Task: estimate the WC result for the (110) surface of tetragonal WSi2 (I4/mmm) (11.3 Å film).
Answer: calculated bandgap 0.00 eV
Experiment gives WSi2 (hexagonal, P6222) a band gap of 0.4 eV (film, from temperature dependence of resistivity, resistivity versus temperature).

Q: What does MACE-MPA-0 (machine-learned potential) give for a (11-20)-oriented surface of rhombohedral Zn2SSe (R3m) (3.9 Å slab)?
A: The E_surf is 0.26 J/m2.

Task: estimate the PET-OMat-S (machine-learned potential) result for a (11-20)-oriented surface of trigonal Sn2CuCoNb2 (P3m1) (4.3 Å slab).
Answer: E_surf 1.17 J/m2

Task: estimate the PET-MAD-S 1.6 (machine-learned potential) result for orthorhombic Hg2SSe (Pmc21).
Answer: cell volume per atom 27.9 A^3/atom

Task: estimate the GGA-PBE result for rhombohedral ZnHg4Se5 (R3m).
Answer: cell volume per atom 29.2 A^3/atom

Task: estimate the GGA-PBE result for LiBi (P4/mmm) (remark: doubtful).
Answer: DOS within ~0.2 eV of EF 0.321 states/eV per atom

Q: What does r2SCAN meta-GGA give for Li2CdGeS4 (Pmn21)?
A: The hole effective mass mh* harmonically averaged over directions is 0.839 m0.

Q: What does GGA-PBEsol give for Pt2GeSi (Pmn21)?
A: The cell volume per atom is 15.6 A^3/atom.

Task: estimate the HSE06 hybrid DFT result for a two-dimensional (2D) nanosheet of monoclinic ZrHf2Se6 (C2/m) (2L).
Answer: electron affinity χ 4.94 eV

Task: estimate the revPBE result for the (11-20) surface of Cd3S2Se (P3m1) (6.4 Å film) (remark: doubtful: it includes the strain energy of another functional's geometry).
Answer: E_surf 0.27 J/m2

Q: What does WC give for orthorhombic Ta2S5 (Pmmn) (remark: doubtful: it includes the strain energy of another functional's geometry)?
A: The formation enthalpy is -0.75 eV per atom.

Q: What does GGA-PBEsol give for neutral V_Mg in trigonal Zn3MgO4 (P3m1) (32-atom simulation cell, -2% equibiaxial strain parallel to (0001))?
A: The average outward displacement of the defect's nearest neighbors is 0.168 Å and the greatest distance moved by any host atom is 0.189 Å.